DFT results

Within PET-OMat-S+D3(BJ) (machine-learned potential), ScYGaN3 (P3m1) is found to have an elastic constant C44 of 74.00 GPa, a Poisson's ratio (Hill average) of 0.320, a longitudinal speed of sound in a polycrystal of 6.982 km/s, a transverse speed of sound in a polycrystal of 3.592 km/s and an elastic Debye temperature of 527.9 K.
BaAlGeH (P3m1) (+2% biaxial strain in the (0001) plane) was studied in r2SCAN meta-GGA, where its calculated smallest direct gap equals 1.311 eV.